Simulation summary

At the r²SCAN+rVV10 level, Zr single atom on pristine 1T-phase ZrS2 monolayer, free-standing (remark: not checked against measurements) shows an out-of-plane migration barrier through the layer from the landing site of 2.58 eV. At the r²SCAN+rVV10 level, pseudomorphic Ta/Ir(100) (θ = 2 ML) shows a WF of 5.13 eV, a shortest distance between the first layer and substrate Ir atoms of 2.83 Å, a Bader charge per atom in the first layer of 0.71 e, an absolute value of the Hirshfeld-projected spin moment per atom, top layer of 0.00 μ_B and an E_d − E_F of the surface layer of 1.15 eV. At the optB88-vdW//rev-vdW-DF2 level, CH2C(CH)N on Mo(111) (remark: the same calculation in rev-vdW-DF2 missed its lab check) shows an E_form (ref. CH4(g), NH3(g), H2(g)) of 1.93 eV. According to r²SCAN+rVV10, the band of the symmetric Si-H stretch of SiH3 bonded to Ge (mixed with the antisymmetric Si-H stretch of SiH3 bonded to Si; 2 modes per cell) at the reacting site after the step Si2H6(g) → SiH3* + SiH3* (at neighbouring atoms of two dimers in one row (bare Si and bare Ge)) on otherwise H-covered Si(001)-2×1 (2.4 nm² cell) (remark: the product may have lower forms) has a mean bond length ⟨r⟩ of the stretching bonds of 1.485 Å, a bond-parallel Cartesian force constant k_∥ between the two bonded atoms of 16.7 eV/Å² and a relative contribution of the named vibration to the band of 53 %. At the PBE0-D3(BJ) on r²SCAN+rVV10 geometries level, the reaction Si-O + NH3 → Si-NH2 + H-O of one molecule with one Si-O bond in hydrogen-free a-SiOC containing 9 at.% carbon (Si42C10O64 cell) (single typical site: bond length 1.61 Å, Si under attack with 4 O neighbors, departing O with 2 Si neighbors and a bond angle of 122°) (remark: the glass is a bond-switching model) shows a computed E_g(Γ) before the molecule arrives of 6.71 eV, a computed HOMO–LUMO gap of the reactant-complex cell at Γ of 6.66 eV, a computed gamma-point energy gap of the simulation cell at the TS geometry of 6.14 eV and a computed E_g(Γ) of the product cell of 6.41 eV. At the r2SCAN level, an In atom (bonded to 5 O; 3.05 Å from the defect) at interstitial H (charge -1; as H on metal; nearest metals In at 1.8 Å, Ga at 3.0 Å, Ga at 3.0 Å, In at 3.0 Å and Zn at 3.1 Å) in a-InGaZnO4 (low density, 4.75 g/cc) (remark: such values missed their lab check, which had only other elements; a learned potential made the glass; usually not the lowest form at this charge) shows a ¹¹⁵In quadrupolar coupling constant C_Q of 303 MHz and an EFG asymmetry parameter η of 0.13. According to r²SCAN+rVV10 with HSE06 band edges, a Cl interstitial in gallium antimonide-I (remark: an unsure finite-size correction; a lower state may be missing; not converged with the cell's size; spin-orbit coupling matters here, and is left out) has a (+/-) level relative to the valence band maximum of 0.47 eV and a (+/-) level's depth below the conduction band minimum of 0.41 eV. At the BEEF-vdW on rev-vdW-DF2 geometries level, an ordered monolayer of the aminosilane C15H35NOSi (O-H* + R-SiMe2(NMe2) → O-SiMe2R* + HNMe2, R = 11-hydroxyundecyl) on α-cristobalite SiO2(101) with 4.9 Q³ silanols per nm² (areal density 2.45 nm⁻², 2-molecule supercell) (remark: this kind of calculation missed its lab check; such changes were mostly too negative) shows a surface-dipole contribution to the work function change on coating (vacuum-level step, no band bending) of -0.51 eV. At the PBEsol on HSE06 geometries level, a Mo dopant on a Hf site in monoclinic hafnia in #14 (charge -3, spin 1/2, about C1 symmetry, nucleus: Hf with 7 O at 2.04 to 2.26 Å, 3.82 Å from the atom with the most spin) (remark: hardly checked against measurements for such a metal; this charge is never the stable one; the isotropic part lacks core polarization) shows a ¹⁷⁷Hf isotropic hyperfine parameter a_iso of 10.2 MHz and a ¹⁷⁷Hf anisotropic hyperfine parameter b (A∥ = a + 2b) of 0.54 MHz. According to PBEsol, Ir on Si's site paired with one Si vacancy in IrSi in Pnma (remark: the same calculation in r2SCAN missed its lab check on diffusion in compounds; the perfect crystal would probably distort at 0 K; the crystal distorts easily, so it may depend on the cell; may not be converged with the cell's size) has an effective formation energy at 300 °C and exact stoichiometry of 3.48 eV. According to PBEsol, Ar substituting for Mo in an off-center position in tetragonal molybdenum disilicide in #139 (remark: not checked against measurements; may not be converged with the cell's size) has a ΔE_f relative to the most stable Ar site (Mo-rich limit set by E_f = 0 for a native defect) of 6.38 eV, a ΔE_f relative to the most stable Ar site (Si-rich limit set by E_f = 0 for a native defect) of 0.00 eV and a formation energy above that of the most favorable Ar site, for chemical potentials at the middle of their allowed range of 2.06 eV. At the harmonic transition-state theory on optB88-vdW//rev-vdW-DF2 level, the elementary step CH3CN* + * → CH2CN* + H* on Cu(111) (remark: the same calculation in rev-vdW-DF2 missed its lab check on barriers) shows a base-10 logarithm of the forward reaction rate constant in s⁻¹ at 200 °C of 0.2, a base-10 logarithm of the forward reaction rate constant in s⁻¹ at 300 °C of 2.3, a base-10 logarithm of the forward reaction rate constant in s⁻¹ at 400 °C of 3.8, a base-10 logarithm of the per-site reverse rate constant in s⁻¹ at 300 °C and unit coverages of 7.6 and a log₁₀ of the surface reaction probability per collision from the gas phase at 300 °C of -8.7.